DFT results

LDA gives the tetragonal polymorph of HfO$_{2}$ (P42/nmc) with 3.12% of its cation sites taken by Sr and 3.12% by W (zero pressure, one Hf$_{30}$SrWO$_{64}$ SQS) (remark: not checked against measurements; the tetragonal cell is distorted, and is tetragonal only on average) an average high-frequency dielectric constant ε$_{∞}$ of 5.25.
LDA predicts that monoclinic (P21/c) Hf0.5Zr0.5O2 with Al on 9.38% of the cation sites and V on 9.38% of the cation sites (stress-free, one quasi-random Hf13Zr13Al3V3O64 cell) (remark: not checked against measurements) has an average high-frequency dielectric constant ε$_{∞}$ of 5.39.